Computed values

When chalcopyrite ZnSiN2 is calculated with HISS, the lowest optical phonon at the zone centre (negative if imaginary) is 197.0 cm⁻¹.
When Zn3PCl3 (Pm) is calculated with PET-OMat-S (machine-learned potential), the lowest optical phonon at the zone centre (negative if imaginary) is 52.16 cm⁻¹.
When potassium zinc antimonide (K4ZnSb2) (#166) (under biaxial strain of +1% in the (10-10) plane) is calculated with hybrid DFT (HSE06), the lowest optical phonon at the zone centre (negative if imaginary) is 26.41 cm⁻¹.
We ran hybrid DFT (HSE06) on TaNbTi intermetallic (#74) and found that its lowest optical phonon at the zone centre (negative if imaginary) is -51.26 cm⁻¹.
When V5Ru intermetallic (#65) (under biaxial strain of +0.75% in the (100) plane) is calculated with DFT (r2SCAN), the lowest optical phonon at the zone centre (negative if imaginary) is 210.8 cm⁻¹.
When RuAl2 intermetallic (#139) (ε_[110] = -2.25%, uniaxial) is calculated with GAM, the lowest optical phonon at the zone centre (negative if imaginary) is 281.5 cm⁻¹.
When Na3HF2 (#71) (ε_[001] = +1.6%, uniaxial) is calculated with DFT (r2SCAN), the lowest optical phonon at the zone centre (negative if imaginary) is 154.3 cm⁻¹, the mean electronic relative permittivity is 2.090 and the long-wavelength refractive index (mean over directions) is 1.446.
When Cd2HgS2Te (#119) is calculated with Stillinger-Weber (force field), the lowest optical phonon at the zone centre (negative if imaginary) is 70.19 cm⁻¹.
When TaMoVCrC2 (#99) is calculated with PET-OMat-S (machine-learned potential), the lowest optical phonon at the zone centre (negative if imaginary) is 139.3 cm⁻¹.
We ran DFT (PBEsol) on ordered Hg0.5Zn0.5S0.5Se0.5 (#25) and found that its lowest optical phonon at the zone centre (negative if imaginary) is 37.89 cm⁻¹, its mean lattice thermal conductivity at 300 K is 2.726 W/(m K) and its mean lattice thermal conductivity at 300 K with a single isotope of each element is 2.759 W/(m K).
We ran r²SCAN+rVV10 on Pb2TeCl2 (#166) and found that its lowest optical phonon at the zone centre (negative if imaginary) is 41.38 cm⁻¹.
When ZnGeO3 (#38) (ε = +2.4% along [010], all other strain components zero) is calculated with r²SCAN+D3(BJ)-ATM, the lowest optical phonon at the zone centre (negative if imaginary) is 86.80 cm⁻¹, the mean electronic relative permittivity is 3.131 and the long-wavelength refractive index (mean over directions) is 1.770.
When AgZn3InS5 (P1) is calculated with DFT (r2SCAN), the lowest optical phonon at the zone centre (negative if imaginary) is 44.88 cm⁻¹, the mean electronic relative permittivity is 5.780 and the long-wavelength refractive index (mean over directions) is 2.404. When AgZn3InS5 (phase not stated) is measured, the refractive index is 2.46 (at 532 nm, in the basal plane, 298 K).
When ordered Cd0.4Zn0.6S0.4Se0.6 (#44) (+1.5% (001) biaxial strain, out-of-plane dimension fixed) is calculated with DFT (r2SCAN), the lowest optical phonon at the zone centre (negative if imaginary) is 38.02 cm⁻¹, the mean electronic relative permittivity is 6.158 and the long-wavelength refractive index (mean over directions) is 2.482.
When Cu2HgCl2Br2 (#5) is calculated with PET-OMAD-S+D3(BJ) (machine-learned potential), the lowest optical phonon at the zone centre (negative if imaginary) is 27.34 cm⁻¹.
When scandium platinum oxide (Sc3PtO) (#221) is calculated with vdW-DF3-opt2, the lowest optical phonon at the zone centre (negative if imaginary) is 91.03 cm⁻¹.
When TlKCl2 (R-3m) is calculated with DFT (r2SCAN), the lowest optical phonon at the zone centre (negative if imaginary) is 50.79 cm⁻¹.
When HfSnGe2O8 (#47) is calculated with DFT (PBEsol), the lowest optical phonon at the zone centre (negative if imaginary) is 83.29 cm⁻¹, the mean electronic relative permittivity is 4.729 and the long-wavelength refractive index (mean over directions) is 2.175.
When ordered CdSe0.25Te0.75 (#6) (-1.5% (001) biaxial strain, out-of-plane dimension fixed) is calculated with DFT (r2SCAN), the lowest optical phonon at the zone centre (negative if imaginary) is 24.40 cm⁻¹.
When Cu3Au-type Ni3Sn (ε_[001] = +0.8%, uniaxial) is calculated with DFT (r2SCAN), the lowest optical phonon at the zone centre (negative if imaginary) is 144.1 cm⁻¹.
When magnesium cadmium zinc oxide (MgCdZnO3) (#156) is calculated with DFT (PBEsol), the lowest optical phonon at the zone centre (negative if imaginary) is 47.29 cm⁻¹.
We ran DFT-LDA on Al3NP2 (#44) and found that its lowest optical phonon at the zone centre (negative if imaginary) is 138.0 cm⁻¹.
When InAlO3 (Pm-3m) is calculated with SevenNet-l3i5 (machine-learned potential), the lowest optical phonon at the zone centre (negative if imaginary) is -181.2 cm⁻¹.
When ordered MgSn0.5Si0.5P2 (#82) is calculated with DFT (PBEsol), the lowest optical phonon at the zone centre (negative if imaginary) is 96.63 cm⁻¹, the mean electronic relative permittivity is 9.150, the mean lattice thermal conductivity at 300 K is 12.39 W/(m K), the lattice thermal conductivity across the c axis at 300 K is 12.51 W/(m K), the lattice thermal conductivity along the c axis at 300 K is 12.17 W/(m K) and the mean lattice thermal conductivity at 300 K with a single isotope of each element is 12.84 W/(m K).